DFT results

Calculations on Ni5ScSi2 in Immm with r²SCAN yield an interband ε2 (3 eV) of 11 and an interband ε2 (5 eV) of 7.6.
Calculations on ScYSr2S4 in P2/m with r²SCAN yield an interband ε2 (3 eV) of 0.46 and an interband ε2 (5 eV) of 4.4.
With r²SCAN, we obtain for MnVSb in F-43m an interband ε2 (3 eV) of 18 and an interband ε2 (5 eV) of 10.
With r²SCAN, we obtain for Ca2MgIn6 in P6/mmm an interband ε2 (0.5 eV) of 106, an interband ε2 (0.75 eV) of 74, an interband ε2 (1 eV) of 41, an interband ε2 (1.25 eV) of 31, an interband ε2 (1.5 eV) of 26 and an interband ε2 (2 eV) of 21.
With r2SCAN+rVV10, we obtain for AgLa4Se2S in P2/m an interband ε2 (3 eV) of 6.4 and an interband ε2 (5 eV) of 5.5.
With r²SCAN, we obtain for Sr2NiAuP2 in P-6m2 an interband ε2 (3 eV) of 5.9 and an interband ε2 (5 eV) of 5.9.
With r²SCAN, we obtain for Ru2Y3La2 in C2/m an interband ε2 (3 eV) of 15 and an interband ε2 (5 eV) of 5.6.
Calculations on SnRu3Sc2 in Cmmm with r²SCAN yield an interband ε2 (3 eV) of 16 and an interband ε2 (5 eV) of 13.
Calculations on YCu4In in F-43m with r²SCAN yield an interband ε2 (0.5 eV) of 0.01, an interband ε2 (0.75 eV) of 2.7, an interband ε2 (1 eV) of 34, an interband ε2 (1.25 eV) of 62, an interband ε2 (1.5 eV) of 85 and an interband ε2 (2 eV) of 37.
Calculations on AlAuPdSc in F-43m with r²SCAN yield an interband ε2 (3 eV) of 7.0 and an interband ε2 (5 eV) of 8.4.
With r²SCAN, we obtain for Zn4Pd4Zr3 in Immm an interband ε2 (0.5 eV) of 83, an interband ε2 (0.75 eV) of 59, an interband ε2 (1 eV) of 43, an interband ε2 (1.25 eV) of 33, an interband ε2 (1.5 eV) of 26 and an interband ε2 (2 eV) of 18.
Calculations on In5NiZr in P4/mmm with r²SCAN yield an interband ε2 (0.5 eV) of 55, an interband ε2 (0.75 eV) of 44, an interband ε2 (1 eV) of 27, an interband ε2 (1.25 eV) of 26, an interband ε2 (1.5 eV) of 31 and an interband ε2 (2 eV) of 24.
With r²SCAN, we obtain for CaNi2GeAs in I4mm an interband ε2 (3 eV) of 11 and an interband ε2 (5 eV) of 7.2.
Calculations on Mg2Rh5Si2As in P4/mbm with r²SCAN yield an interband ε2 (3 eV) of 12 and an interband ε2 (5 eV) of 8.1.
Calculations on NbPSe in Immm with r²SCAN yield an interband ε2 (3 eV) of 20 and an interband ε2 (5 eV) of 15.
With r²SCAN, we obtain for RhSn4 in Ccce an interband ε2 (0.5 eV) of 67, an interband ε2 (0.75 eV) of 60, an interband ε2 (1 eV) of 41, an interband ε2 (1.25 eV) of 34, an interband ε2 (1.5 eV) of 32 and an interband ε2 (2 eV) of 34.
Calculations on RuSc2P in Amm2 with r²SCAN yield an interband ε2 (0.5 eV) of 43, an interband ε2 (0.75 eV) of 38, an interband ε2 (1 eV) of 34, an interband ε2 (1.25 eV) of 27, an interband ε2 (1.5 eV) of 26 and an interband ε2 (2 eV) of 25.
With r²SCAN, we obtain for SnZn2BaGe in I4mm an interband ε2 (3 eV) of 17 and an interband ε2 (5 eV) of 6.0.
Calculations on Ni4MoV in C2/m with r²SCAN yield an interband ε2 (3 eV) of 24 and an interband ε2 (5 eV) of 8.4.
With r²SCAN, we obtain for Cr2TiB2 in I4/mmm an interband ε2 (3 eV) of 22 and an interband ε2 (5 eV) of 11.
Calculations on Ga2Ti in Cmmm with r²SCAN yield an interband ε2 (0.5 eV) of 49, an interband ε2 (0.75 eV) of 36, an interband ε2 (1 eV) of 30, an interband ε2 (1.25 eV) of 32, an interband ε2 (1.5 eV) of 24 and an interband ε2 (2 eV) of 23.
With r²SCAN, we obtain for CuNi in P63/mmc an interband ε2 (3 eV) of 11 and an interband ε2 (5 eV) of 4.9.
With r²SCAN, we obtain for CuPtBaSb2 in P4/nmm an interband ε2 (0.5 eV) of 41, an interband ε2 (0.75 eV) of 32, an interband ε2 (1 eV) of 23, an interband ε2 (1.25 eV) of 16, an interband ε2 (1.5 eV) of 14 and an interband ε2 (2 eV) of 8.2.
Calculations on IrAu5Zn6 in C2/m with r²SCAN yield an interband ε2 (0.5 eV) of 116, an interband ε2 (0.75 eV) of 72, an interband ε2 (1 eV) of 44, an interband ε2 (1.25 eV) of 29, an interband ε2 (1.5 eV) of 19 and an interband ε2 (2 eV) of 11.